[DFT-HSE06] CdCaSi2P4 (Pc): theoretical minimum vertical gap between the valence and conduction bands = 2.02 eV, ρ = 3.08 g/cm³